Calculated properties

Crystal	Space group	Case	Method	Remark	Result
hexagonal ScGa2	P6/mmm	-	PBEsol	-	density of electronic states g(E) within roughly 0.2 eV on either side of the Fermi level 0.385 states/eV per atom; average electron speed at the Fermi level 5.687 10⁵ m/s
cubic ordered VW0.5Mo0.5	Fm-3m	P = 6 GPa	r2SCAN	-	density of electronic states g(E) within roughly 0.2 eV on either side of the Fermi level 0.724 states/eV per atom; average electron speed at the Fermi level 6.217 10⁵ m/s
hexagonal LaAuAl	P-62m	with the lattice vectors of LaNiAl	WC	doubtful	density of electronic states g(E) within roughly 0.2 eV on either side of the Fermi level 0.380 states/eV per atom
orthorhombic VZr2TiN4	Cmmm	-	LDA	-	density of electronic states g(E) within roughly 0.2 eV on either side of the Fermi level 0.504 states/eV per atom; spin polarization around the Fermi energy -2.46 %; maximum local spin moment 0.806 Bohr magnetons